Calculated properties

a-InGaZnO<sub>4</sub> at a low density of 4.75 g/cm³, Zn atom (bonded to 3 O and 1 H; to 4 O without the defect; 1.76 Å from the defect) at an O vacancy holding two H (charge 0; as two H on metals; the missing O was bonded to 1 In, 1 Ga and 1 Zn; nearest metals Ga at 2.0 Å, Zn at 2.2 Å, In at 2.2 Å, Ga at 3.0 Å and Zn at 3.7 Å) by r2SCAN (remark: not checked against measurements; a learned potential made the glass; with the core hole its sign may differ) → initial-state Zn 1s core-level shift (CLS) from the mean Zn binding energy in the defect-free film 0.09 eV, Zn 1s binding energy shift in the initial-state approximation, relative to the same atom without the defect 0.61 eV